According to r2SCAN+U, KCrCl3 (space group Cc, No. 9) has a largest atomic moment of 3.45 μB, a magnetisation of 0.00 T and a lead of parallel spins over the best other order of -11 meV per magnetic atom. According to r2SCAN+rVV10, Lu2MnSe4 spinel has a density of 6.55 g/cm³, an energy above competing phases of 9 meV/atom and a cohesive energy of 5.10 eV/atom. At the r2SCAN+rVV10 level, K2RuCl6 (space group I4/mmm) shows a volume of 24.9 Å³/atom. According to HSEsol, BaCu2TiSe4 (space group Pbcm, No. 57) has a calculated band gap of 2.05 eV. At the r2SCAN+U level, Cs2AgNiF6 (space group Pmc21) shows a volume of 16.2 Å³/atom. At the r2SCAN+U level, La4Fe3O12 (space group P-1, No. 2) shows a density of 6.37 g/cm³ and an energy above competing phases of 50 meV/atom. According to r2SCAN meta-GGA, ThCuAsO (space group P4/nmm, No. 129) has a volume of 16.6 Å³/atom. According to HSE06 hybrid DFT, SrZnCl4 (space group I4_1/a, No. 88) has a calculated least direct gap of 5.98 eV. According to r2SCAN+rVV10, Sc2InCl5F2 (space group P2/m, No. 10) has a shear modulus of 9 GPa and a Young's modulus of 25 GPa. According to DFT (PBE), YPt2Ga (space group Pnma) has a calculated band gap of 0.00 eV. According to PBEsol+DMFT at 600 K with J = 0.44 eV and a fixed double counting, Co2NbGa (space group Fm-3m, No. 225) (j: 0.44, double counting: fixed, kelvin: 600) has a magnetic ions' share of the states at the poorer edge of the gap by DMFT, taken as 0 if there is no gap or a wide band sets it of 0.0 %. At the r2SCAN meta-GGA level, full-Heusler Ni2HfSn (space group Fm-3m) shows a bulk modulus of 170 GPa.